Simulation summary

## InGa4As4Sb in Cm
r2SCAN+SOC results
remark: doubtful: it includes the strain energy of another functional's geometry
energy of formation: -0.38 eV/atom

## orthorhombic CdSiAsP in I2$_1$2$_1$2$_1$, No. 24
DFT (PBEsol) results
energy of formation: -0.15 eV/atom

## Hg2Zn3S4Se in I-4m2
PET-OMat-S (machine-learned potential) results
energy of formation: -0.50 eV/atom

## LaPdAuSn2 in P4/nmm
HSE06 hybrid DFT results
remark: doubtful: it includes the strain energy of another functional's geometry
energy of formation: -0.87 eV/atom

## coesite (SiO2) in C2/c
mBEEF results
remark: doubtful: it includes the strain energy of another functional's geometry
energy of formation: -3.09 eV/atom
lab value: formation enthalpy = -906.9 kJ/mol (coesite, 298 K)

## monoclinic Cu$_4$ZnCdGe$_2$S$_2$Se$_6$ in Cm, No. 8
MACE-MPA-0+D3(BJ) (machine-learned potential) results
energy of formation: -0.36 eV/atom

## hexagonal Mg$_2$NiSi in P6$_3$/mmc, No. 194
r2SCAN+rVV10 results
remark: doubtful: it includes the strain energy of another functional's geometry
energy of formation: -0.27 eV/atom

## rhombohedral SnSbAs$_2$ in R3m, No. 160
r2SCAN+rVV10 results
energy of formation: 0.06 eV/atom